MACE-MPA-0 (machine-learned potential) run on intermetallic PdNi in C2/m, No. 12, neutral Pd-on-Ni antisite (next to 5 Ni and 7 Pd), Ni-rich case, periodic cell with 24 atoms finished: formation energy = -0.04 eV
rev-vdW-DF2 run on TaMoS3Se in P3m1, No. 156, neutral Mo-on-Ta antisite, vs. pure elements, 24 atoms/cell finished: formation energy = 0.48 eV